B2 NiTi (Pm-3m) | r2SCAN meta-GGA | average DOS within approximately ±0.2 eV of the Fermi level 1.205 states/eV per atom | average Fermi velocity 3.773 10⁵ m/s